First-principles data

Calculations on the (001) surface of CsVSe2 (space group C2/c) (10.6 Å film) with r2SCAN yield an avg. NN distance rNN of 2.708 Å, a separation of the film's two opposite outermost atomic planes of 10.05 Å and a minimum interatomic distance of 2.255 Å.

Calculations on the Ti2GeO6(010) surface (space group No. 15) (12.3 Å film) with r2SCAN yield an ionisation energy of 6.81 eV.

With MACE-MPA-0 (machine-learned potential), we obtain for Np2NSb (space group No. 166) a lowest zone-center optical phonon frequency (negative if imaginary) of 76.80 cm⁻¹.

With HSE06, we obtain for Ca3Y3As2PS3 (space group Cm) a hole eff. mass (directional harmonic avg.) of 0.406 m_e, a GH of 46.77 GPa, a VRH Young's modulus of 113.7 GPa, a mixing energy relative to CaYAsS and CaYPS in the R3m structure of 1.133 meV atom⁻¹, a Poisson's ratio (Voigt–Reuss–Hill average) of 0.216 and a longitudinal sound velocity vl (polycrystalline) of 5.793 km s⁻¹.

With SCAN+rVV10, we obtain for manganese replacing iron in ferric arsenate (FeAsO4) (space group No. 5) (1 in 4) a M_tot per cell of 1 μ_B and a maximum spin magnetic moment on a single atom of 4.059 μ_B.

Calculations on the CsRbOsO4(100) surface (space group No. 82) (16.6 Å film) with HSE06 yield an EA of 2.72 eV.

With MS-B86bl, we obtain for zirconium replacing tantalum in Hf2TaMoSi2 (space group No. 26) (1 in 4) (remark: doubtful: it includes the strain energy of another functional's geometry) a substitution energy of 0.35 eV.

Calculations on a (001) surface slab of LaIrGe2 (about 9 Å thick, with Ni for the outermost Ir) with BEEF-vdW yield a D(E) averaged from about 0.2 eV below to about 0.2 eV above EF of 0.549 states/eV per atom.

Calculations on Ta substituting for Hf in HfZr2S6 (space group R-3) (1 in 4) with LDA (remark: doubtful: it includes the strain energy of another functional's geometry) yield a substitution energy of 1.76 eV.

With TASK, we obtain for a (0001) slab of beryllium oxide (BeO) (space group No. 176) (6.9 Å film) (remark: doubtful: the result may have an error that comes from the set-up or the analysis) a calculated band gap of 7.69 eV. Experimentally, bulk BeO (P63mc) has a band gap of 10.59 eV (ground-state structure, not zinc-blende; at Γ).

With PBEsol, we obtain for the BaMn2Bi2(100) surface (space group No. 139) (9.1 Å film) (remark: not the ground state) a net spin moment of 1.55 μB/atom.

With HSE06, we obtain for a neutral iridium antisite on the aluminum site (next to 6 Al, 4 Cu and 3 Ir) in IrAgCu2Al4 (space group No. 156) (32-atom cell) a D(E) averaged from about 0.4 eV below to about 0.4 eV above EF of 0.234 states/eV per atom.

With r2SCAN+rVV10, we obtain for the Ti5Mn4Co(110) surface (space group No. 123) (6.2 Å film) (remark: doubtful) a work function φ of 4.52 eV.

Calculations on PdSnTeSe3 (space group P21) with PET-MAD-S 1.6 (machine-learned potential) yield a formation energy per atom of -0.22 eV per atom.

Calculations on tantalum replacing yttrium in B2 YIn (space group No. 221) (1 in 16) with rMS-RPBEl yield a D(E) averaged from about 0.4 eV below to about 0.4 eV above EF of 0.674 states/eV per atom.

With r2SCAN+rVV10, we obtain for CsCl-type CoGa a D(E) averaged from about 0.4 eV below to about 0.4 eV above EF of 0.573 states/eV per atom.